{"compound": "V2MnIr2CuAl2", "space_group": "P-4m2", "method": "r²SCAN", "mean atomic volume [A^3/atom]": 13.4}